Simulation summary

Task: estimate the r2SCAN meta-GGA result for La₈RuAu₅ (space group I4̄, #82).
Answer: electrons per atom (filled shells, La 5d) 2.2, band centre from the Fermi level (filled shells, La 5d) -1.94 eV, electrons per atom (filled shells, La 4f) 0.2, band centre from the Fermi level (filled shells, La 4f) -1.94 eV, electrons per atom (filled shells, Ru 4d) 7.4 and band centre from the Fermi level (filled shells, Ru 4d) -2.22 eV